Computed values

AlCNSi in Pmn2₁ was studied in the study of doping limits (r2SCAN, against HSE06's band edges), where its p-type pinning level E_pin − E_VBM equals 0.62 eV, its n-type dopability limit below the conduction-band minimum (CBM) equals 0.43 eV and its max(n-type doping limit below CBM, p-type doping limit above VBM) equals 0.62 eV.
normal spinel Ga₂MgO₄ was studied in HSE06, where its enthalpy of formation equals -2.2 eV atom⁻¹.